Simulation summary

AlCd₂AgTe₄ (space group I4̄2m) / r2SCAN / ΔEf: -0.50 eV/atom